Computed values

Task: estimate the r²SCAN result for an O atom (bonded to 2 Ga and 1 Zn; 2.87 Å from the defect) at an O vacancy holding two H (charge +2; as one H on metal and a hydroxyl; the missing O was bonded to 2 Ga and 1 Zn; nearest metals Ga at 1.7 Å, Zn at 2.0 Å, Ga at 2.5 Å, Zn at 2.9 Å and Ga at 3.1 Å) in amorphous Ga-Zn oxide (Ga:Zn = 2:1) (remark: such values missed their lab check; a learned potential made the glass; includes a lasting rearrangement of the glass).
Answer: ¹⁷O quadrupole coupling C_Q (eQV_zz/h) 4.63 MHz and electric-field-gradient (EFG) asymmetry η 0.45

Q: What does LAK on r²SCAN geometries give for an O atom (bonded to 1 In and 2 Ga; 2.00 Å from the defect) at interstitial H (charge +1; as a hydroxyl; nearest metals Ga at 2.4 Å, Ga at 2.6 Å, Ga at 2.8 Å, In at 3.1 Å and Zn at 3.1 Å) in amorphous In-Ga-Zn-O (In:Ga:Zn = 2:1:1) (remark: such values missed their lab check; a learned potential made the glass)?
A: The ¹⁷O quadrupole coupling C_Q (eQV_zz/h) is -3.76 MHz.

Q: What does r²SCAN give for an O atom (of a hydroxyl; neighbours Ga at 1.87 Å (which has 4 O), Zn at 2.10 Å (4 O); H at 0.961 Å; 0.96 Å from the defect) at interstitial H (charge -1; as a hydroxyl; nearest metals Ga at 2.4 Å, Ga at 2.6 Å, Zn at 2.7 Å, Ga at 2.8 Å and Ga at 2.8 Å) in amorphous Ga-Zn oxide (Ga:Zn = 1:1) (remark: such values missed their lab check; a learned potential made the glass; metals trap two of the electrons)?
A: The ¹⁷O quadrupole coupling C_Q (eQV_zz/h) is -6.17 MHz and the electric-field-gradient (EFG) asymmetry η is 0.62.

Task: estimate the HSE06 on r²SCAN geometries result for an O atom (bonded to 1 In and 3 Zn at 1.98 to 2.33 Å) in indium zinc oxide (amorphous, 1 In per 3 Zn) (pristine, quenched model 5) (remark: such values missed their lab check; a learned potential made the glass).
Answer: ¹⁷O quadrupole coupling C_Q (eQV_zz/h) 2.81 MHz

Q: What does HSE06 on r²SCAN geometries give for an O atom (bonded to 1 Ga and 2 Zn at 1.85 to 1.95 Å) in amorphous In-Ga-Zn oxide (In:Ga:Zn = 1:3:2) (defect-free, quenched sample 8) (remark: such values missed their lab check; a learned potential made the glass)?
A: The ¹⁷O quadrupole coupling C_Q (eQV_zz/h) is 4.68 MHz.

Q: What does r²SCAN give for an O atom (bonded to 3 Zn at 1.87 to 1.90 Å) in gallium zinc oxide (amorphous, 1 Ga per 5 Zn) (pristine, quenched model 3) (remark: such values missed their lab check; a learned potential made the glass)?
A: The ¹⁷O quadrupole coupling C_Q (eQV_zz/h) is 2.65 MHz and the electric-field-gradient (EFG) asymmetry η is 0.37.

Task: estimate the LAK on r²SCAN geometries result for an O atom (bonded to 1 In, 1 Ga and 2 Zn; 2.93 Å from the defect) at an O vacancy holding one H (charge -1; as H on metal; the missing O was bonded to 1 In, 1 Ga and 2 Zn; nearest metals Ga at 1.9 Å, Zn at 2.1 Å, In at 2.4 Å, Zn at 2.6 Å and In at 3.3 Å) in amorphous In-Ga-Zn-O (In:Ga:Zn = 1:1:4) (remark: such values missed their lab check; a learned potential made the glass; it may ionize in a larger cell; metals trap two of the electrons, and in HSE06 such forms are almost never as stable as charge +1).
Answer: ¹⁷O quadrupole coupling C_Q (eQV_zz/h) -2.42 MHz

Task: estimate the LAK on r²SCAN geometries result for an O atom (bonded to 4 In; 3.01 Å from the defect) at interstitial H (charge +1; as a hydroxyl; nearest metals In at 2.3 Å, In at 2.5 Å, In at 2.6 Å, Zn at 2.7 Å and In at 2.8 Å) in amorphous In-Ga-Zn oxide (In:Ga:Zn = 3:2:1) (remark: such values missed their lab check; a learned potential made the glass).
Answer: ¹⁷O quadrupole coupling C_Q (eQV_zz/h) -1.43 MHz

Task: estimate the r²SCAN result for an O atom (bonded to 3 Ga; 3.33 Å from the defect) at an O vacancy (charge 0; the missing O was bonded to 3 Ga; nearest metals Ga at 1.6 Å, Ga at 2.0 Å, Ga at 2.1 Å, In at 3.3 Å and Ga at 3.4 Å) in amorphous In-Ga oxide (In:Ga = 1:2) (remark: such values missed their lab check; a learned potential made the glass; includes a lasting rearrangement of the glass).
Answer: ¹⁷O quadrupole coupling C_Q (eQV_zz/h) 6.25 MHz and electric-field-gradient (EFG) asymmetry η 0.38

Task: estimate the r²SCAN result for an O atom (bonded to 3 In and 1 Ga at 1.96 to 2.32 Å) in amorphous In-Ga oxide (In:Ga = 2:1) (defect-free, quenched sample 7) (remark: such values missed their lab check; a learned potential made the glass).
Answer: ¹⁷O quadrupole coupling C_Q (eQV_zz/h) -2.79 MHz and electric-field-gradient (EFG) asymmetry η 0.89

Q: What does HSE06 on r²SCAN geometries give for an O atom (bonded to 4 Zn; 2.59 Å from the defect) at an O vacancy holding one H (charge -1; as H on metal; the missing O was bonded to 1 In, 1 Ga and 2 Zn; nearest metals Zn at 1.9 Å, Zn at 2.0 Å, Ga at 2.0 Å, In at 2.2 Å and Zn at 2.8 Å) in amorphous In-Ga-Zn-O (In:Ga:Zn = 1:3:6) (remark: such values missed their lab check; a learned potential made the glass; it may ionize in a larger cell; metals trap two of the electrons, and in HSE06 such forms are almost never as stable as charge +1; the sign means little, as η is near 1)?
A: The ¹⁷O quadrupole coupling C_Q (eQV_zz/h) is 1.61 MHz.

Q: What does r²SCAN give for an O atom (bonded to 3 In and 1 Zn; 3.00 Å from the defect) at an O vacancy (charge 0; the missing O was bonded to 3 In; nearest metals In at 2.0 Å, In at 2.3 Å, In at 2.6 Å, Zn at 3.2 Å and Zn at 3.3 Å) in amorphous In-Zn oxide (In:Zn = 1:1) (remark: such values missed their lab check; a learned potential made the glass; it may ionize in a larger cell)?
A: The ¹⁷O quadrupole coupling C_Q (eQV_zz/h) is -2.71 MHz and the electric-field-gradient (EFG) asymmetry η is 0.48.

Q: What does r²SCAN give for an O atom (bonded to 1 In, 1 Ga and 1 Zn; to 1 In, 2 Ga and 1 Zn without the defect; 2.98 Å from the defect) at an O vacancy with one H 2.6 Å away (charge -1; as H on metal; the missing O was bonded to 1 In and 2 Ga; the metals nearest to the vacant site are Ga at 1.4 Å, In at 1.9 Å, Ga at 2.1 Å, Zn at 3.1 Å and Ga at 3.4 Å) in amorphous In-Ga-Zn oxide (In:Ga:Zn = 1:4:1) (remark: such values missed their lab check; a learned potential made the glass; metals trap two of the electrons, and in HSE06 such forms are almost never as stable as charge +1; the sign means little, as η is near 1)?
A: The ¹⁷O quadrupole coupling C_Q (eQV_zz/h) is -4.73 MHz and the electric-field-gradient (EFG) asymmetry η is 0.90.

Q: What does HSE06 on r²SCAN geometries give for an O atom (bonded to 2 Ga and 1 Zn; 2.99 Å from the defect) at interstitial H (charge -1; as H on metal; nearest metals Zn at 1.6 Å, Zn at 1.7 Å, Ga at 2.7 Å, Zn at 3.0 Å and Ga at 3.5 Å) in gallium zinc oxide (amorphous, 1 Ga per 2 Zn) (remark: such values missed their lab check; a learned potential made the glass; usually not the lowest form at this charge; includes a lasting rearrangement of the glass)?
A: The ¹⁷O quadrupole coupling C_Q (eQV_zz/h) is 5.31 MHz.

Task: estimate the LAK on r²SCAN geometries result for an O atom (bonded to 4 Zn; 3.05 Å from the defect) at an O vacancy (charge +2; the missing O was bonded to 1 In, 1 Ga and 2 Zn; nearest metals Zn at 2.2 Å, Ga at 2.3 Å, Zn at 2.4 Å, In at 2.6 Å and Zn at 3.4 Å) in amorphous In-Ga-Zn-O (In:Ga:Zn = 2:1:3) (remark: such values missed their lab check; a learned potential made the glass).
Answer: ¹⁷O quadrupole coupling C_Q (eQV_zz/h) -1.77 MHz

Q: What does LAK on r²SCAN geometries give for an O atom (bonded to 4 In; 3.42 Å from the defect) at interstitial H (charge -1; as a hydroxyl; nearest metals In at 2.3 Å, In at 2.6 Å, In at 2.7 Å, In at 2.9 Å and In at 3.0 Å) in non-crystalline In2O3 (remark: such values missed their lab check; a learned potential made the glass; metals trap two of the electrons, and in HSE06 such forms are almost never as stable as charge +1; includes a lasting rearrangement of the glass)?
A: The ¹⁷O quadrupole coupling C_Q (eQV_zz/h) is -2.12 MHz.

Task: estimate the HSE06 on r²SCAN geometries result for an O atom (bonded to 2 In and 1 Ga at 1.84 to 2.13 Å) in indium gallium oxide (amorphous, 1 In per 1 Ga) (pristine, quenched model 8) (remark: such values missed their lab check; a learned potential made the glass).
Answer: ¹⁷O quadrupole coupling C_Q (eQV_zz/h) 5.78 MHz

Q: What does LAK on r²SCAN geometries give for an O atom (bonded to 2 In and 1 Zn; 2.13 Å from the defect) at interstitial H (charge -1; as a hydroxyl; nearest metals In at 2.7 Å, In at 2.7 Å, In at 2.9 Å, In at 3.3 Å and In at 3.3 Å) in indium zinc oxide (amorphous, 5 In per 1 Zn) (remark: such values missed their lab check; a learned potential made the glass; metals trap two of the electrons, and in HSE06 such forms are almost never as stable as charge +1; includes a lasting rearrangement of the glass)?
A: The ¹⁷O quadrupole coupling C_Q (eQV_zz/h) is -3.68 MHz.

Task: estimate the r²SCAN result for an O atom (bonded to 2 In and 1 Zn at 1.95 to 2.12 Å) in amorphous In-Ga-Zn-O (In:Ga:Zn = 5:1:3) (pristine, quenched model 6) (remark: such values missed their lab check; a learned potential made the glass).
Answer: ¹⁷O quadrupole coupling C_Q (eQV_zz/h) 4.57 MHz and electric-field-gradient (EFG) asymmetry η 0.53

Task: estimate the r²SCAN result for an O atom (bonded to 2 In and 1 Ga; 3.25 Å from the defect) at interstitial H (charge -1; as a hydroxyl; nearest metals Ga at 2.3 Å, In at 2.4 Å, Ga at 2.6 Å, In at 2.6 Å and In at 3.4 Å) in amorphous In-Ga oxide (In:Ga = 3:1) (remark: such values missed their lab check; a learned potential made the glass; it may ionize in a larger cell; metals trap two of the electrons, and in HSE06 such forms are almost never as stable as charge +1).
Answer: ¹⁷O quadrupole coupling C_Q (eQV_zz/h) 5.26 MHz and electric-field-gradient (EFG) asymmetry η 0.11

Task: estimate the r²SCAN result for an O atom (bonded to 1 In and 2 Ga; 2.73 Å from the defect) at interstitial H (charge +1; as a hydroxyl; nearest metals Ga at 2.5 Å, In at 2.6 Å, Ga at 2.7 Å, In at 2.9 Å and Ga at 2.9 Å) in amorphous In-Ga-Zn oxide (In:Ga:Zn = 2:3:1) (remark: such values missed their lab check; a learned potential made the glass).
Answer: ¹⁷O quadrupole coupling C_Q (eQV_zz/h) 5.49 MHz and electric-field-gradient (EFG) asymmetry η 0.59

Q: What does r²SCAN give for an O atom (bonded to 3 Ga at 1.86 to 1.89 Å) in gallium zinc oxide (amorphous, 5 Ga per 1 Zn) (pristine, quenched model 8) (remark: such values missed their lab check; a learned potential made the glass)?
A: The ¹⁷O quadrupole coupling C_Q (eQV_zz/h) is 5.55 MHz and the electric-field-gradient (EFG) asymmetry η is 0.23.

Q: What does LAK on r²SCAN geometries give for an O atom (bonded to 3 Ga; 3.03 Å from the defect) at interstitial H (charge -1; as H on metal; nearest metals Ga at 1.5 Å, Ga at 2.5 Å, Ga at 2.8 Å, Ga at 3.0 Å and Ga at 3.2 Å) in non-crystalline Ga2O3 (remark: such values missed their lab check; a learned potential made the glass; usually not the lowest form at this charge; includes a lasting rearrangement of the glass)?
A: The ¹⁷O quadrupole coupling C_Q (eQV_zz/h) is 6.18 MHz.

Q: What does HSE06 on r²SCAN geometries give for an O atom (bonded to 3 Ga; to 1 In and 3 Ga without the defect; 3.71 Å from the defect) at an O vacancy with one H 4.3 Å away (charge +1; as H on metal; the missing O was bonded to 3 Ga and 1 Zn; the metals nearest to the vacant site are Ga at 2.1 Å, Zn at 2.2 Å, Ga at 2.4 Å, Ga at 2.5 Å and Ga at 3.1 Å) in amorphous InGaZnO4 with a low mass density of 5.53 g cm⁻³ (remark: such values missed their lab check; a learned potential made the glass; the structure isn't a minimum in HSE06)?
A: The ¹⁷O quadrupole coupling C_Q (eQV_zz/h) is 4.87 MHz.

Q: What does r²SCAN give for an O atom (bonded to 1 In, 1 Ga and 1 Zn at 1.84 to 2.07 Å) in amorphous In-Ga-Zn oxide (In:Ga:Zn = 1:2:1) (defect-free, quenched sample 7) (remark: such values missed their lab check; a learned potential made the glass)?
A: The ¹⁷O quadrupole coupling C_Q (eQV_zz/h) is -3.81 MHz and the electric-field-gradient (EFG) asymmetry η is 0.76.

Q: What does HSE06 on r²SCAN geometries give for an O atom (bonded to 4 In; 2.71 Å from the defect) at two interstitial H from a split H2 (charge 0; as one H on metal and a hydroxyl; the metals nearest to either H are In at 1.8 Å, In at 2.6 Å, In at 2.6 Å, In at 2.6 Å and In at 2.7 Å) in amorphous In-Ga-Zn-O (In:Ga:Zn = 4:1:1) (remark: such values missed their lab check; a learned potential made the glass)?
A: The ¹⁷O quadrupole coupling C_Q (eQV_zz/h) is 1.84 MHz.

Q: What does HSE06 on r²SCAN geometries give for an O atom (bonded to 3 In and 1 Zn; 3.70 Å from the defect) at interstitial H (charge +1; as a hydroxyl; nearest metals Zn at 2.4 Å, Zn at 2.5 Å, Zn at 2.5 Å, In at 2.8 Å and Zn at 2.9 Å) in amorphous In-Zn oxide (In:Zn = 2:1) (remark: such values missed their lab check; a learned potential made the glass; the sign means little, as η is near 1)?
A: The ¹⁷O quadrupole coupling C_Q (eQV_zz/h) is -3.23 MHz.

Task: estimate the LAK on r²SCAN geometries result for an O atom (bonded to 3 In and 1 Ga; 3.47 Å from the defect) at an O vacancy with one H 2.2 Å away (charge -1; as H on metal; the missing O was bonded to 4 In; the metals nearest to the vacant site are In at 1.8 Å, In at 2.0 Å, In at 2.4 Å, In at 2.6 Å and In at 3.7 Å) in amorphous In-Ga-Zn-O (In:Ga:Zn = 3:1:1) (remark: such values missed their lab check; a learned potential made the glass; it may ionize in a larger cell; metals trap two of the electrons, and in HSE06 such forms are almost never as stable as charge +1).
Answer: ¹⁷O quadrupole coupling C_Q (eQV_zz/h) -2.05 MHz

Task: estimate the HSE06 on r²SCAN geometries result for an O atom (bonded to 1 In, 1 Ga and 1 Zn; 3.73 Å from the defect) at an O vacancy (charge +2; the missing O was bonded to 1 In, 1 Ga and 2 Zn; nearest metals Ga at 2.1 Å, Zn at 2.4 Å, In at 2.6 Å, Zn at 2.8 Å and In at 3.1 Å) in amorphous In-Ga-Zn-O (In:Ga:Zn = 2:1:2) (remark: such values missed their lab check; a learned potential made the glass; includes a lasting rearrangement of the glass; the sign means little, as η is near 1).
Answer: ¹⁷O quadrupole coupling C_Q (eQV_zz/h) -4.55 MHz

Task: estimate the HSE06 on r²SCAN geometries result for an O atom (bonded to 1 In and 3 Zn at 1.88 to 2.15 Å) in indium zinc oxide (amorphous, 1 In per 5 Zn) (pristine, quenched model 4) (remark: such values missed their lab check; a learned potential made the glass; the sign means little, as η is near 1).
Answer: ¹⁷O quadrupole coupling C_Q (eQV_zz/h) 2.05 MHz

Task: estimate the r²SCAN result for an O atom (bonded to 1 Ga and 3 Zn at 1.87 to 2.14 Å) in amorphous In-Ga-Zn-O (In:Ga:Zn = 1:1:2) (pristine, quenched model 7) (remark: such values missed their lab check; a learned potential made the glass).
Answer: ¹⁷O quadrupole coupling C_Q (eQV_zz/h) -2.21 MHz and electric-field-gradient (EFG) asymmetry η 0.64

Task: estimate the LAK on r²SCAN geometries result for an O atom (bonded to 2 In and 2 Ga; 2.49 Å from the defect) at an O vacancy (charge 0; the missing O was bonded to 4 Ga; nearest metals Ga at 1.5 Å, Ga at 2.0 Å, Ga at 2.3 Å, Ga at 2.4 Å and Ga at 3.3 Å) in amorphous In-Ga oxide (In:Ga = 1:5) (remark: such values missed their lab check; a learned potential made the glass).
Answer: ¹⁷O quadrupole coupling C_Q (eQV_zz/h) -3.19 MHz